{"compound": "BiNbO₆Sn₂", "system": "two-dimensional crystal", "method": "PBEsol", "CBM depth below vacuum [eV]": 2.85}
{"compound": "SSeSn", "system": "two-dimensional crystal, uniaxial strain εyy = +2.25%, y in-plane and ⊥ shortest lattice vector", "method": "rev-vdW-DF2", "CBM depth below vacuum [eV]": 5.67}
{"compound": "molybdenum disulphide", "system": "two-dimensional crystal", "method": "HSE06", "CBM depth below vacuum [eV]": 4.00}
{"compound": "CdCl₄Mn", "system": "two-dimensional crystal, in-plane strain: +2.4%, biaxial", "method": "PW91", "CBM depth below vacuum [eV]": 4.54}
{"compound": "MnSSe", "system": "two-dimensional crystal", "method": "MS2", "remark": "doubtful", "CBM depth below vacuum [eV]": 5.05}
{"compound": "PbSe", "system": "sheet, on the lattice of SnSe", "method": "PBE", "CBM depth below vacuum [eV]": 3.14}
{"compound": "Mo2SSe3", "system": "sheet, +3% uniaxial strain along a shortest lattice vector, other dimensions held", "method": "PBEsol", "remark": "doubtful", "CBM depth below vacuum [eV]": 3.95}
{"compound": "tin monoselenide", "system": "two-dimensional crystal", "method": "PBEsol", "CBM depth below vacuum [eV]": 3.49}
{"compound": "ordered W₀.₅Mo₀.₅O₃", "system": "two-dimensional crystal", "method": "PBEsol", "remark": "doubtful", "CBM depth below vacuum [eV]": 6.93}
{"compound": "HfPtS2Te2", "system": "sheet", "method": "RPBE", "remark": "doubtful", "CBM depth below vacuum [eV]": 4.43}
{"compound": "In3GaS4", "system": "sheet, on the lattice of In3GaSe4", "method": "PBE", "CBM depth below vacuum [eV]": 5.12}
{"compound": "molybdenum ditelluride", "system": "two-dimensional crystal, uniaxial strain εyy = +1.5%, y in-plane and ⊥ shortest lattice vector", "method": "LDA", "CBM depth below vacuum [eV]": 3.97}